First-principles data

Calculations on a shorted capacitor of polar (Pca21) Hf0.5Zr0.5O2 (001) between Ti-ended TiN(111) electrodes (8 cation planes thick, ordered alloy, rock-salt TiN strained to fit the film, abrupt single-domain model, polarization counted from cubic fluorite, with 1 O added for each outermost cation at its top interface, polarized away from the top interface) with RPBE on r2SCAN+rVV10 geometries (remark: not checked against measurements; the film became distorted at an interface; the reference film became distorted at an interface; includes any change in the interface's reconstruction) yield an energy of the oxidized interface relative to the stoichiometric one (uncorrected, referenced to O2 at 0 K) of -4.29 eV per O added.

With RPBE on r2SCAN+rVV10 geometries, we obtain for a ferroelectric Pca2_1 Hf0.5Zr0.5O2(001) film sandwiched between Mo(110) electrodes under short-circuit conditions (8 cation planes thick, ordered alloy, bcc Mo strained to fit the film, abrupt single-domain model, polarization counted from cubic fluorite, with 1 O added for each outermost cation at its top interface, polarized toward the top interface) (remark: not checked against measurements; includes any change in the interface's reconstruction) an energy of the oxidized interface relative to the stoichiometric one (uncorrected, referenced to O2 at 0 K) of -3.38 eV per O added.

With PBEsol with a finer k-mesh on r2SCAN+rVV10 geometries, we obtain for a ferroelectric Pca2_1 Hf0.5Zr0.5O2(111) film sandwiched between Ru(0001) electrodes under short-circuit conditions (ordered alloy, 6 cation layers thick, Ru (hcp) strained to the film's in-plane lattice, single down-polarized domain, abrupt interfaces, polarization zero at cubic fluorite, top interface enriched by 1/2 O per topmost cation) (remark: not checked against measurements; includes any change in the interface's reconstruction) an energy of the oxidized interface relative to the stoichiometric one (uncorrected, referenced to O2 at 0 K) of -2.32 eV per O added.